| Compound | System | Method | Remark | Quadrupole coupling C_Q of ²H [MHz] | Field-gradient asymmetry η |
|---|---|---|---|---|---|
| a-InGaZnO4 | H atom (neighbours Zn at 1.63 Å (which has 3 O), Ga at 1.84 Å (5 O); nearest O at 2.55 and 2.57 Å) at an O vacancy holding two H (charge 0; as two H on metals; the missing O was bonded to 1 In, 1 Ga and 1 Zn; nearest metals Ga at 1.8 Å, Zn at 2.2 Å, In at 2.3 Å, Zn at 2.8 Å and Ga at 3.6 Å) | r2SCAN | such values missed their lab check, which had only other elements; a learned potential made the glass; includes a lasting rearrangement of the glass | 0.060 | 0.42 |